Simulation summary

Compound; Symmetry; System; Theory; Remark; Result
titanium zinc silicide (TiZn2Si); P4/mmm; +2% biaxial strain in the (001) plane; MACE-MPA-0 (machine-learned potential); without LO-TO splitting; top optical phonon 268 cm⁻¹
intermetallic Ti2Rh; I4/mmm; -3.6% biaxial strain in the (001) plane, other dimensions held; PET-OMAD-S (machine-learned potential); without LO-TO splitting; top optical phonon 369 cm⁻¹
SrSnO3 (strontium stannate); R-3; -; DFT-PBEsol; -; energy of formation -2.28 eV per atom
Al5P2AsN2; I-4m2; -; HISS; without LO-TO splitting; top optical phonon 620 cm⁻¹